gas-phase dissociative ionization e⁻ + GeCl3(OtBu) → GeCl3 + OtBu⁺ (rearranged) + 2 e⁻ by B2GP-PLYP-D3(BJ)//ωB97X-D3(BJ) (remark: not checked against measurements) → thermochemical threshold at 0 K 9.63 eV
gas-phase ion-pair formation e⁻ + GeH2(PMe3) → GeH(PMe3)⁺ + H⁻ + e⁻ by CCSD(T)//ωB97X-D3(BJ) (remark: not checked against measurements) → thermochemical threshold at 0 K 8.40 eV
dissociative electron attachment to gas-phase CoBr producing Co⁻ and Br by CCSD(T)//ωB97X-D3(BJ) (remark: not checked against measurements) → thermochemical threshold at 0 K 2.44 eV
gas-phase dissociative ionization e⁻ + HfH(iPr)3 → Hf(iPr)3 + H⁺ + 2 e⁻ by ωB97M-V//ωB97X-D3(BJ) (remark: not checked against measurements) → thermochemical threshold at 0 K 17.12 eV